Relaxed structures from a DFT study of these cases:
- N on O's site with added F near the interface of amorphous Al2O3 on amorphous InGaZnO4
- N on O's site near the interface of amorphous Al2O3 on amorphous InGaZnO4

They can include metastable forms and reference structures, such as a clean host or a free molecule. Learned potentials proposed many of the starting structures, and made any amorphous part.

A periodic cell (Al52FGa20In20NO157Zn20, charge -2), relaxed in r2SCAN:
271
Lattice="11 0 0 0 11 0 0 0 25.6374" pbc="T T T"
O 7.494 9.477 0.168
O 0.283 9.854 0.219
Ga 8.268 3.663 0.364
In 2.48 3.841 0.472
O 5.541 7.094 0.617
Zn 3.556 0.427 0.722
Zn 7.16 0.338 0.843
O 9.028 5.22 1.045
In 9.345 9.058 0.951
Ga 5.702 5.182 1.115
O 5.791 3.158 1.216
In 10.912 6.136 1.168
In 3.5 7.39 1.188
O 1.355 7.668 1.163
O 3.808 5.183 1.506
O 2.863 2.049 1.56
O 0.305 0.896 1.713
Zn 10.888 2.831 1.689
O 8.967 2.598 1.753
O 3.283 9.748 1.759
Zn 1.366 9.548 1.905
O 0.903 4.448 2.033
O 8.672 10.618 2.274
O 6.04 0.515 2.419
O 9.409 7.589 2.435
O 6.532 5.539 2.72
Ga 5.63 2.263 2.81
Zn 8.434 5.842 2.882
Ga 10.222 0.233 3.017
O 3.844 7.276 3.277
Ga 2.527 1.955 3.356
Zn 3.873 4.783 3.495
O 0.211 9.649 3.489
Zn 8.732 2.786 3.674
O 0.449 6.634 3.712
O 6.01 8.812 3.741
In 4.084 9.583 3.685
O 4.138 2.806 3.765
Ga 0.639 4.7 3.879
O 1.024 2.805 4.008
In 7.133 10.507 3.983
O 6.866 2.761 4.11
O 9.728 4.466 4.128
Ga 10.181 8.061 4.11
In 5.896 6.806 4.341
Zn 2.215 7.082 4.332
O 2.566 0.392 4.351
O 9.848 1.248 4.497
O 2.309 5.112 4.728
F 5.02 0.086 4.825
O 8.029 6.578 4.931
O 8.788 9.402 4.924
O 4.987 4.966 5.136
Zn 1.317 10.082 5.095
O 2.766 8.768 5.214
Ga 5.944 3.401 5.589
Zn 0.355 2.205 5.724
O 7.319 0.506 5.834
O 10.575 7.969 5.947
In 8.906 4.854 6.033
In 9.333 0.065 6.219
Zn 3.43 1.012 6.151
O 5.465 7.293 6.403
In 8.43 7.95 6.537
O 4.566 2.558 6.583
In 2.89 4.197 6.555
O 0.392 10.729 6.641
O 1.915 2.307 6.862
O 9.951 3.005 6.873
N 7.143 4.11 6.899
In 3.869 8.408 7.006
Zn 0.338 6.661 7.106
O 1.059 4.968 7.32
Zn 5.833 5.596 7.328
O 4.294 10.532 7.295
O 9.273 6.279 7.6
O 1.801 7.959 7.738
In 6.468 10.939 7.655
O 7.298 8.986 7.93
Ga 0.832 9.548 7.994
O 8.619 0.56 8.127
In 8.166 2.663 8.156
O 4.233 4.659 8.175
Ga 4.622 2.776 8.546
In 0.345 3.416 8.568
O 6.252 1.868 8.662
O 10.241 9.221 8.863
O 4.262 8.482 9.102
Zn 8.325 5.642 9.213
Ga 3.942 10.459 9.199
O 3.57 1.374 9.312
O 6.28 6.153 9.264
O 2.035 10.108 9.319
O 9.233 3.931 9.499
O 10.935 1.56 9.608
Zn 2.357 7.804 9.675
In 6.403 8.302 9.713
O 5.767 10.466 9.845
Zn 1.694 0.96 9.9
In 9.551 0.043 9.972
O 1.866 3.856 9.973
Ga 4.831 5.328 10.182
Ga 10.109 8.022 10.305
O 4.803 3.477 10.406
O 8.425 7.232 10.396
O 0.641 7.047 10.483
Zn 6.253 1.327 10.587
O 8.164 1.394 10.733
O 3.356 6.45 10.683
Ga 3.113 2.962 11.126
O 9.893 9.506 11.441
In 9.298 2.909 11.497
In 1.423 5.338 11.535
O 2.266 1.429 11.703
O 3.432 9.333 11.836
O 5.558 5.98 11.949
Zn 7.624 6.298 12.037
Ga 4.321 7.52 11.964
O 5.966 8.548 11.972
O 10.993 3.827 12.086
O 5.277 1.266 12.252
Zn 5.047 10.372 12.323
O 8.211 4.519 12.39
O 2.985 4.22 12.467
O 10.226 1.234 12.83
Ga 1.059 1.316 13.055
Ga 9.872 8.968 13.183
O 8.373 7.768 13.297
Ga 2.343 9.114 13.321
Zn 4.465 4.94 13.353
O 3.351 7.325 13.499
O 0.619 8.265 13.48
Ga 5.976 2.059 13.717
O 0.775 5.567 13.692
Al 0.057 3.996 13.841
Ga 6.749 8.477 13.775
O 7.811 2.2 13.912
O 1.589 10.769 13.915
O 5.935 3.878 14.009
Al 7.841 4.046 14.049
O 6.296 10.219 14.072
O 1.079 2.649 14.327
Al 0.727 6.954 14.682
O 9.56 9.939 14.682
In 9.363 1.064 14.783
O 9.564 3.896 14.832
O 7.535 5.567 15.037
O 3.169 9.225 15.101
O 5.794 7.61 15.216
O 4.191 5.69 15.349
Al 3.724 7.502 15.318
O 5.343 1.448 15.394
O 10.284 7.22 15.649
Al 2.002 10.438 15.643
Al 6.232 10.935 15.678
Al 5.891 5.651 15.806
O 2.055 6.779 15.787
O 3.116 3.399 15.874
Al 8.714 6.471 16.043
Al 1.44 2.533 16.098
Al 2.549 5.058 16.124
Al 9.894 8.96 16.149
O 7.869 0.285 16.245
O 2.283 0.999 16.314
O 10.587 1.88 16.423
Al 4.635 2.744 16.435
O 0.76 4.265 16.434
O 8.242 8.21 16.387
O 0.553 9.648 16.39
Al 9.902 3.581 16.668
O 5.795 4.072 16.774
O 5.584 9.747 16.801
Al 6.555 8.196 16.929
O 8.122 2.785 17.233
O 8.961 5.126 17.206
O 4.026 7.673 17.312
O 6.668 6.368 17.368
Al 7.325 4.292 17.622
O 2.793 10.169 17.724
Al 7.94 1.135 17.783
O 2.653 5.217 17.901
Al 4.256 9.313 17.868
O 4.337 1.917 17.951
O 1.573 2.518 18.124
Al 1.054 9.57 18.094
Al 2.676 1.042 18.164
Al 2.8 6.886 18.351
O 10.318 3.468 18.531
Al 1.163 4.31 18.478
O 10.203 9.065 18.509
O 1.417 7.936 18.584
O 6.527 0.519 18.669
Al 10.927 1.775 18.71
O 6.774 8.482 18.719
O 9.364 0.783 18.765
O 0.129 5.737 18.846
O 0.892 0.165 18.869
Al 7.219 6.757 19.145
Al 9.485 5.019 19.213
O 7.478 4.715 19.334
O 8.959 6.812 19.345
Al 10.719 7.41 19.263
Al 5.154 1.492 19.491
O 4.588 9.328 19.661
Al 9.507 10.261 19.652
Al 6.415 9.943 19.807
O 3.375 0.872 19.911
O 3.48 6.749 19.982
O 1.85 4.24 20.307
O 5.968 6.367 20.359
O 0.45 1.867 20.501
O 6.005 2.778 20.48
O 8.025 10.142 20.53
Al 0.994 0.154 20.749
Al 6.162 4.6 20.796
Al 4.865 7.737 20.79
O 5.599 0.326 20.896
O 9.775 4.681 20.942
O 2.105 9.728 20.863
Al 2.945 5.437 21.03
O 0.132 7.442 20.993
Al 3.791 10.459 20.971
O 10.471 10.299 21.088
Al 1.309 3.005 21.459
O 6.226 8.749 21.483
O 4.37 4.529 21.617
Al 0.066 5.748 21.814
Al 1.693 8.133 21.776
Al 6.586 1.633 21.858
O 3.625 8.213 22.054
O 1.841 6.242 22.157
Al 7.6 9.598 22.163
O 8.26 2.299 22.251
O 7.19 4.823 22.316
Al 8.876 4.165 22.394
O 2.686 2.435 22.509
O 1.015 0.405 22.56
O 0.432 3.953 22.636
O 3.894 10.919 22.777
Al 4.138 3.356 22.935
Al 10.625 10.183 22.885
O 6.98 0.069 23.042
O 9.062 9.025 23.005
O 9.764 5.905 23.076
O 5.604 2.384 23.163
Al 2.482 0.825 23.324
O 0.792 8.806 23.276
O 5.017 6.36 23.567
Al 6.571 5.697 23.744
Al 4.123 7.821 23.681
Al 9.24 7.405 23.775
Al 5.354 10.774 23.81
Al 8.707 1.692 23.873
O 9.988 0.48 24.185
O 9.302 3.5 24.195
Al 0.077 3.917 24.333
O 7.549 7.114 24.261
O 5.311 9.059 24.269
O 4.034 3.468 24.705
O 2.817 7.944 24.828
O 2.15 0.474 24.976
Al 1.043 8.338 25.016
Al 5.67 2.577 25.084
O 6.679 4.541 25.121
O 7.516 1.925 25.2
O 0.999 5.146 25.159
O 10.268 7.617 25.201
O 5.163 0.772 25.265
O 0.537 2.541 25.344
Al 6.487 8.175 25.258
Al 0.445 0.698 25.505

A periodic cell (Al52FGa20In20NO157Zn20, charge +5, net moment 1 μB), relaxed in r2SCAN:
271
Lattice="11 0 0 0 11 0 0 0 25.6374" pbc="T T T"
Ga 8.238 3.564 0.212
O 0.27 9.734 0.179
O 7.5 9.409 0.289
In 2.481 3.799 0.454
Zn 6.952 0.245 0.693
Zn 3.496 0.502 0.667
O 5.635 7.125 0.698
Ga 5.719 5.208 0.909
In 10.861 5.95 0.886
In 9.384 8.928 0.949
O 8.91 5.112 1.01
O 5.861 3.191 1.143
In 3.515 7.365 1.108
O 1.362 7.513 1.126
Zn 10.78 2.625 1.474
O 3.834 5.183 1.466
O 0.279 0.744 1.679
O 3.008 2.122 1.668
O 8.853 2.481 1.685
Zn 1.446 9.466 1.747
O 3.32 9.856 1.736
O 0.773 4.234 1.949
O 9.76 7.287 2.333
O 6.352 0.609 2.541
O 8.89 10.181 2.609
Ga 6.295 2.436 2.705
O 6.351 5.427 2.728
Zn 8.463 5.651 2.821
O 4.125 7.558 3.145
Ga 10.473 10.915 3.111
Zn 4.474 4.739 3.309
Ga 3.135 2.132 3.45
O 0.588 9.417 3.534
Zn 9.177 2.683 3.583
Ga 0.73 4.57 3.748
In 3.84 9.75 3.711
Ga 10.816 7.658 3.769
O 4.825 2.833 3.883
O 1.167 6.344 3.933
In 6.104 7.164 3.919
O 7.357 3.028 4.114
O 9.903 4.456 4.099
In 7.357 10.638 4.092
O 10.29 1.246 4.403
O 1.895 3.258 4.361
O 5.791 9.284 4.446
O 2.915 0.616 4.514
Zn 2.9 6.901 4.535
O 8.101 6.572 4.611
O 3.928 5.326 5.088
Zn 1.062 1.378 5.298
O 2.994 8.693 5.373
O 8.685 9.944 5.522
Ga 6.184 2.651 5.567
O 10.516 7.805 5.56
Zn 1.095 9.087 5.749
O 7.011 1.004 5.878
In 8.813 4.8 5.86
O 5.924 7.005 6.021
In 2.756 4.086 6.292
In 8.439 8.006 6.299
In 9.424 0.69 6.435
Zn 3.426 1.042 6.545
In 4.855 8.667 6.529
O 0.425 10.777 6.491
O 4.582 2.659 6.594
O 6.981 4.042 6.698
Zn 5.447 5.327 6.659
O 9.557 2.865 6.764
O 1.861 2.231 6.859
O 0.936 4.875 6.952
Zn 0.208 6.628 7.087
O 4.601 10.661 7.109
O 9.168 6.256 7.397
O 1.124 8.243 7.644
O 6.957 8.942 7.582
In 6.641 0.063 7.799
O 4.143 4.786 7.973
In 0.361 3.122 8.094
Ga 0.592 10.063 8.247
O 8.525 0.837 8.393
In 8.031 2.978 8.413
O 4.232 8.409 8.53
Ga 4.556 2.804 8.572
O 3.532 1.266 8.933
O 6.222 2.029 8.878
O 9.962 9.464 8.931
O 0.185 0.943 8.979
Zn 2.376 7.89 9.047
Ga 3.948 10.366 8.957
O 9.713 3.913 9.258
Zn 9.216 5.835 9.364
O 2.14 9.992 9.36
In 6.252 8.273 9.474
Ga 3.997 5.448 9.732
O 5.679 10.357 9.729
Zn 1.856 0.976 9.947
O 1.279 3.318 10.047
O 7.296 4.717 10.022
O 2.455 6.337 10.111
O 4.281 3.665 10.237
O 8.095 7.492 10.176
In 9.654 0.188 10.267
Ga 9.855 8.246 10.308
O 10.697 6.657 10.437
O 5.168 6.697 10.45
Zn 6.221 1.161 10.662
O 7.974 2.882 11.096
In 10.392 3.257 11.134
N 7.424 4.069 11.142
F 7.811 0.121 11.173
Ga 2.782 3.141 11.182
O 10.143 9.533 11.581
O 2.425 1.435 11.742
O 10.483 1.34 11.906
In 1.297 6.007 11.918
Ga 4.353 7.608 11.877
O 3.675 9.406 11.896
Zn 7.591 6.828 11.971
O 7.88 4.844 12.212
O 5.276 1.271 12.285
O 2.754 4.465 12.379
O 10.772 4.652 12.507
O 6.014 7.837 12.597
O 2.857 7.181 12.824
Zn 4.981 10.45 12.753
Ga 1.059 1.193 12.943
Ga 2.285 8.991 13.168
Ga 9.924 9.008 13.306
O 8.47 7.868 13.396
O 0.548 8.08 13.543
Ga 5.957 2.098 13.724
O 5.817 3.934 13.83
Zn 3.935 4.456 13.803
O 1.475 10.621 13.768
O 7.783 2.285 13.922
Al 7.738 4.136 14.037
O 0.774 2.513 14.186
Al 0.056 4.175 14.22
Ga 6.857 8.441 14.161
O 6.262 10.2 14.201
O 1.189 5.547 14.377
O 9.548 10.074 14.747
O 9.39 4.007 14.843
O 3.148 9.12 14.898
In 9.109 1.099 14.972
O 7.389 5.667 14.964
Al 0.675 7.11 15.04
O 4.011 5.814 15.268
O 5.256 1.507 15.369
O 5.623 7.631 15.413
Al 1.976 10.358 15.543
O 3.02 3.461 15.593
Al 3.71 7.589 15.636
Al 5.755 5.745 15.782
O 10.133 7.262 15.844
Al 6.083 10.983 15.785
Al 1.266 2.438 16.008
Al 2.259 5.116 15.965
O 2.211 0.97 16.143
Al 8.524 6.505 16.126
O 0.55 4.133 16.221
O 2.023 7.024 16.15
O 8.005 8.322 16.199
O 7.72 0.289 16.346
Al 9.755 9.035 16.299
O 0.547 9.536 16.262
O 10.434 1.849 16.401
Al 4.488 2.806 16.394
Al 9.744 3.57 16.693
O 5.663 4.148 16.682
O 5.434 9.783 16.87
Al 6.415 8.233 17.027
O 7.978 2.799 17.235
O 8.856 5.109 17.204
O 6.696 6.377 17.352
O 4.029 7.678 17.454
Al 7.186 4.332 17.612
O 2.712 10.147 17.571
O 2.496 5.131 17.762
Al 7.806 1.175 17.872
O 4.209 1.957 17.887
O 1.474 2.484 17.982
Al 4.152 9.341 17.975
Al 0.981 9.555 17.985
Al 2.582 1.02 18.077
Al 2.618 6.829 18.258
O 10.034 9.103 18.281
O 10.258 3.445 18.501
Al 1.117 4.244 18.541
O 1.302 7.975 18.614
O 6.388 0.528 18.688
Al 10.841 1.743 18.686
O 0.827 0.132 18.77
O 9.272 0.795 18.762
O 0.088 5.704 18.794
O 6.722 8.488 18.761
Al 9.416 5.007 19.169
Al 7.169 6.751 19.182
Al 10.659 7.377 19.227
O 7.385 4.734 19.322
O 8.914 6.82 19.28
Al 5.026 1.51 19.461
Al 9.411 10.239 19.585
O 4.512 9.333 19.703
O 3.3 0.83 19.824
O 3.357 6.7 19.901
Al 6.331 9.951 19.854
O 1.847 4.154 20.257
O 0.43 1.809 20.427
O 5.897 2.791 20.428
O 5.879 6.369 20.352
O 7.959 10.163 20.519
Al 0.945 0.092 20.681
Al 4.762 7.718 20.74
Al 6.081 4.598 20.769
O 2.076 9.7 20.843
O 5.51 0.346 20.919
O 9.706 4.667 20.883
Al 2.885 5.407 20.999
O 0.049 7.406 20.957
O 10.439 10.203 20.978
Al 3.728 10.473 20.971
Al 1.281 2.93 21.411
O 6.148 8.758 21.479
O 4.313 4.54 21.647
Al 1.641 8.069 21.711
Al 6.522 1.657 21.778
Al 10.99 5.705 21.766
O 3.556 8.113 22.029
O 1.749 6.175 22.111
Al 7.56 9.569 22.14
O 8.198 2.269 22.178
Al 8.831 4.103 22.337
O 7.145 4.795 22.253
O 0.938 0.358 22.51
O 2.635 2.381 22.495
O 0.345 3.858 22.541
Al 10.578 10.1 22.795
O 3.833 10.87 22.779
Al 4.076 3.32 22.916
O 9.03 8.975 22.941
O 7.014 0.069 23.057
O 5.535 2.317 23.13
O 9.715 5.823 23.051
O 0.755 8.741 23.221
Al 2.405 0.765 23.291
Al 6.556 5.704 23.65
Al 4.117 7.851 23.647
O 4.998 6.381 23.707
Al 9.223 7.357 23.684
Al 8.58 1.507 23.759
Al 5.33 10.787 23.753
O 9.925 0.365 24.142
O 9.268 3.397 24.154
Al 0.052 3.741 24.228
O 7.544 7.101 24.213
O 5.327 9.077 24.252
O 4.011 3.409 24.704
O 2.824 7.986 24.817
Al 1.032 8.264 24.936
O 2.112 0.414 24.958
Al 5.66 2.558 25.008
O 6.655 4.516 24.999
O 7.46 1.868 25.131
O 1.003 4.976 25.052
O 10.252 7.529 25.131
Al 6.497 8.157 25.202
O 5.177 0.73 25.287
O 0.512 2.4 25.283
Al 0.378 0.56 25.425

A periodic cell (Al52FGa20In20NO157Zn20, charge +3, net moment 1 μB), relaxed in r2SCAN:
271
Lattice="11 0 0 0 11 0 0 0 25.6374" pbc="T T T"
Ga 8.281 3.651 0.248
O 7.548 9.467 0.276
O 0.251 9.895 0.27
In 2.534 3.903 0.453
Zn 3.502 0.508 0.6
O 5.638 7.186 0.622
Zn 6.881 0.236 0.711
Ga 5.74 5.294 0.945
O 8.999 5.26 0.903
In 10.943 6.118 1.065
In 3.528 7.5 1.1
O 1.372 7.699 1.149
In 9.392 9.06 1.087
O 5.907 3.152 1.196
O 3.887 5.271 1.445
O 3.006 2.162 1.536
O 3.351 9.802 1.548
O 8.998 2.611 1.618
O 0.344 0.928 1.742
Zn 10.92 2.856 1.653
Zn 1.469 9.646 1.86
O 0.849 4.474 2.174
O 5.912 0.279 2.471
O 9.666 7.451 2.506
Ga 5.821 2.116 2.679
O 6.441 5.537 2.708
Zn 8.466 5.697 2.716
O 8.784 10.423 2.682
Ga 10.367 0.237 3.131
O 4.231 7.705 3.084
Ga 2.833 1.969 3.329
Zn 4.472 4.667 3.306
In 4.337 9.901 3.409
Zn 8.834 2.818 3.51
O 0.444 9.682 3.559
O 4.498 2.756 3.794
O 1.141 6.728 3.867
Ga 10.762 7.924 3.943
Ga 1.191 4.852 3.97
In 6.082 7.221 3.989
O 2.916 0.319 4.06
O 7.091 2.151 4.075
O 9.309 4.587 4.095
O 1.606 2.919 4.284
O 9.978 1.459 4.408
In 7.489 10.89 4.42
O 3.079 5.152 4.574
Zn 2.962 7.152 4.576
O 6.018 9.311 4.593
F 5.894 4.535 5.124
O 7.812 6.899 5.079
Zn 1.685 10.186 5.059
O 3.131 8.947 5.278
Zn 0.06 2.549 5.588
Ga 6.095 2.469 5.704
O 10.54 7.922 5.747
In 8.32 5.01 5.826
O 4.916 6.924 5.757
O 8.864 10.128 5.844
O 0.63 4.604 5.857
O 6.461 0.695 6.133
In 2.689 3.74 6.101
In 4.825 8.812 6.526
O 4.416 2.585 6.579
Zn 0.192 6.302 6.57
In 8.611 8.186 6.586
Zn 5.065 5.377 6.718
O 7.307 3.495 6.809
O 1.007 10.431 6.87
O 1.567 2.229 7.027
O 9.892 2.199 7.213
In 9.975 0.065 7.324
Zn 2.664 0.671 7.412
O 9.211 6.128 7.405
O 6.793 8.792 7.631
O 1.578 7.146 7.659
O 4.155 10.44 7.725
O 3.743 4.719 7.905
Ga 0.996 8.845 7.901
In 6.333 10.933 8.068
In 8.132 2.477 8.444
Ga 4.395 2.848 8.441
O 10.174 8.923 8.44
N 6.5 5.664 8.454
O 8.349 0.272 8.708
In 0.358 2.826 8.693
O 6.033 1.94 8.779
Zn 2.948 6.412 8.776
O 4.391 7.849 8.78
O 3.114 1.655 9.205
O 6.784 4.846 9.21
Zn 9.597 5.644 9.217
O 1.978 9.564 9.337
O 10.931 0.874 9.444
O 9.511 3.763 9.504
Ga 3.817 9.531 9.461
In 6.354 8.042 9.611
O 1.592 3.971 9.91
O 5.602 10.051 9.985
Zn 1.625 0.235 10.122
Ga 9.864 8.152 10.106
O 8.188 7.261 10.153
O 4.604 3.487 10.274
O 10.817 6.608 10.365
In 9.307 0.348 10.682
O 7.916 1.929 10.732
Zn 5.967 1.973 10.727
Ga 2.779 2.799 10.797
O 2.997 6.39 10.768
Ga 4.302 5.053 11.156
O 5.588 6.33 11.258
O 9.781 9.466 11.388
In 1.167 5.429 11.532
O 1.999 1.357 11.587
O 3.451 9.387 11.595
In 9.159 3.244 11.675
Ga 4.276 7.636 11.92
Zn 7.616 6.551 11.966
Zn 5.267 10.375 12.119
O 5.194 1.253 12.276
O 10.943 3.858 12.266
O 3.082 4.134 12.252
O 5.919 8.551 12.258
O 7.995 4.761 12.395
O 10.046 1.148 12.594
Ga 0.878 1.283 13.01
Ga 9.85 8.943 13.192
Ga 2.354 9.18 13.222
O 8.335 7.828 13.307
O 0.608 8.29 13.31
O 3.304 7.447 13.429
O 0.905 5.628 13.65
Ga 5.963 2.002 13.743
O 7.793 2.316 13.834
O 5.765 3.85 13.794
O 1.525 10.775 13.827
Ga 6.742 8.585 13.947
Zn 3.876 4.241 13.989
Al 7.668 4.179 14.038
Al 0.09 4.116 14.083
O 6.438 10.378 14.146
O 1.018 2.594 14.233
Al 0.715 7.06 14.599
O 9.55 9.997 14.647
In 9.219 1.074 14.788
O 9.425 4.064 14.783
O 7.358 5.655 15.022
O 3.174 9.331 15.004
O 4.074 5.77 15.331
Al 3.665 7.605 15.297
O 5.701 7.692 15.286
O 5.334 1.525 15.442
O 10.232 7.302 15.509
Al 1.986 10.494 15.596
O 3.109 3.496 15.704
Al 6.211 0.006 15.768
O 1.984 6.917 15.758
Al 5.763 5.822 15.865
Al 8.677 6.52 15.916
Al 1.323 2.554 16.029
O 0.693 4.335 16
Al 2.389 5.174 16.1
O 2.237 1.078 16.244
Al 9.857 9.021 16.172
O 7.857 0.365 16.299
O 10.477 1.983 16.294
O 8.178 8.249 16.305
O 0.538 9.693 16.316
Al 4.595 2.818 16.461
Al 9.739 3.65 16.626
O 5.718 4.175 16.718
O 5.543 9.795 16.829
Al 6.532 8.261 16.978
O 8.903 5.239 17.146
O 8.037 2.905 17.202
O 3.938 7.724 17.291
O 6.583 6.429 17.416
Al 7.247 4.444 17.596
O 2.749 10.24 17.64
Al 7.883 1.265 17.816
O 2.505 5.261 17.849
Al 4.189 9.358 17.86
O 4.233 2.033 17.953
O 1.495 2.636 17.996
Al 1.016 9.639 18.03
Al 2.603 1.105 18.124
Al 2.726 6.934 18.348
O 10.29 3.561 18.445
O 10.137 9.146 18.39
O 6.45 0.624 18.634
Al 1.14 4.356 18.648
O 1.361 8.014 18.563
O 9.329 0.891 18.746
Al 10.876 1.862 18.704
O 6.777 8.556 18.731
O 0.866 0.257 18.785
O 0.102 5.793 18.844
Al 9.44 5.099 19.208
Al 7.203 6.835 19.179
O 7.469 4.792 19.318
O 8.942 6.89 19.342
Al 10.688 7.48 19.255
Al 5.078 1.57 19.482
O 4.546 9.381 19.631
Al 9.461 10.334 19.591
Al 6.369 10.019 19.797
O 3.306 0.921 19.875
O 3.45 6.771 19.949
O 1.873 4.268 20.331
O 0.453 1.949 20.436
O 5.966 2.847 20.443
O 5.944 6.428 20.369
O 7.99 10.245 20.487
Al 0.98 0.212 20.685
Al 6.142 4.657 20.785
Al 4.836 7.798 20.756
O 2.073 9.775 20.824
O 5.546 0.394 20.872
O 9.778 4.725 20.919
Al 3.747 10.507 20.942
O 0.111 7.501 20.98
O 10.457 10.346 21.006
Al 2.946 5.5 21.065
O 6.199 8.83 21.443
Al 1.304 3.024 21.48
O 4.369 4.593 21.642
Al 6.58 1.692 21.796
Al 0.047 5.805 21.812
Al 1.666 8.19 21.763
O 3.607 8.258 22.019
Al 7.603 9.644 22.112
O 8.252 2.334 22.192
O 1.814 6.298 22.155
O 7.194 4.859 22.279
Al 8.875 4.177 22.362
O 0.977 0.49 22.484
O 2.684 2.475 22.512
O 0.42 3.985 22.626
Al 10.605 10.237 22.823
O 3.856 10.95 22.752
Al 4.14 3.387 22.924
O 7.006 0.124 23.004
O 9.061 9.072 22.952
O 5.591 2.386 23.128
O 9.776 5.943 23.082
Al 2.439 0.856 23.283
O 0.774 8.882 23.265
O 5.025 6.442 23.605
Al 4.132 7.908 23.645
Al 6.583 5.764 23.676
Al 5.35 10.84 23.72
Al 8.66 1.656 23.803
Al 9.265 7.465 23.751
O 9.983 0.499 24.15
O 9.293 3.498 24.151
O 7.57 7.168 24.204
O 5.352 9.136 24.237
Al 0.068 3.908 24.315
O 4.07 3.496 24.699
O 2.811 8.018 24.779
O 2.083 0.507 24.929
Al 5.704 2.615 25.03
O 6.665 4.575 25.049
Al 1.031 8.411 25.006
O 7.493 1.92 25.142
O 5.189 0.787 25.238
O 1.027 5.114 25.171
O 10.263 7.668 25.211
Al 6.537 8.23 25.191
O 0.525 2.561 25.361
Al 0.39 0.723 25.497
